Simulation summary

PET-MAD-S 1.6+D3(BJ) (machine-learned potential) run on lithium barium strontium antimonide Li₂BaSrSb₂ in #164 finished: formation energy = -1.2 eV/atom
SevenNet-0 (machine-learned potential) run on Rh6CuNiAl4 in I4/mmm finished: formation energy = -0.7 eV/atom
MACE-MPA-0 (machine-learned potential) run on indium tantalum oxide InTaO₄ in #5 finished: formation energy = -2.5 eV/atom
PET-MAD-S 1.6 (machine-learned potential) run on scandium bismuth telluride Sc₄BiTe₃ in #65 finished: formation energy = -1.2 eV/atom
MS2 run on Ga₅N₃SSe₂ in #25 (remark: doubtful: it includes the strain energy of another functional's geometry) finished: formation energy = -0.4 eV/atom
SevenNet-0 (machine-learned potential) run on hafnium vanadium cobalt silicide HfVCo₂Si₂ in #31 finished: formation energy = -0.7 eV/atom
DFT-PBEsol run on intermetallic Zr₄TiZn in #123 finished: formation energy = -0.1 eV/atom
SevenNet-0+D3(BJ) (machine-learned potential) run on lithium zirconium oxide Li₂ZrO₃ in #65 finished: formation energy = -2.8 eV/atom [experiment: Li2ZrO3 (C2/c): formation enthalpy = -1760.2 kJ/mol (298.15 K)]
SCAN run on Ba₄GeI₂Te in #10 (remark: doubtful: it includes the strain energy of another functional's geometry) finished: formation energy = -1.6 eV/atom
DFT-PBEsol run on BaAl2Ga2O7 in P63/m finished: formation energy = -2.6 eV/atom
vdW-DF-C09 run on intermetallic La₃RuSn in #11 (remark: doubtful: it includes the strain energy of another functional's geometry) finished: formation energy = -0.5 eV/atom
DFT-PBEsol run on barium indium oxide Ba₃InO in #221 finished: formation energy = -1.3 eV/atom